DFT results

r²SCAN run on Sr3Ti2RuO9 (space group P-3m1) finished: modulus of rigidity = 108 GPa, modulus of elasticity in tension = 272 GPa, ν = 0.26, ρ_calc = 5.58 g/cm³, incompressibility K = 192 GPa, universal elastic anisotropy (AU) = 0.05